DFT results

CoV (Pm-3m, no. 221) by MS1 (remark: doubtful: the average over energy may be far from the value at the Fermi level itself, and can even change the other way) -> DOS within ~0.2 eV of EF 0.502 states/eV per atom
niccolite (nickel arsenide), -1.5% biaxial strain in the (10-10) plane by DFT (PBEsol) -> DOS within ~0.2 eV of EF 0.574 states/eV per atom, average Fermi velocity 5.374 10⁵ m/s, energy difference ΔE with respect to the unstrained lattice 3.422 meV atom⁻¹, average in-plane stress (tensile positive) -2.720 GPa
BaNbS3 (Pm-3m, no. 221) by HSE06 hybrid DFT -> DOS within ~0.2 eV of EF 0.234 states/eV per atom
Pd5In (Cmmm, no. 65), +3.6% shear strain between [010] and [100] by HSE06 hybrid DFT (remark: doubtful: the run may have ended in a false, metastable or unconverged electronic or spin state) -> DOS within ~0.2 eV of EF 0.495 states/eV per atom
TaW2Ti4Cu2 (C2/m, no. 12) by r2SCAN meta-GGA -> DOS within ~0.2 eV of EF 0.962 states/eV per atom
Sr2BaNbO6 (C2/m, no. 12) by vdW-DF3-opt1 -> DOS within ~0.2 eV of EF 1.008 states/eV per atom
SmFe2C2 (I4/mmm), +1.5% biaxial strain in the (100) plane by v2-sregTM -> DOS within ~0.2 eV of EF 1.136 states/eV per atom, spin polarization near EF 56.80 %, maximum spin magnetic moment on a single atom 5.344 μ_B
PtRu (R-3m, no. 166) by MS2 -> DOS within ~0.2 eV of EF 1.371 states/eV per atom, average Fermi velocity 4.346 10⁵ m/s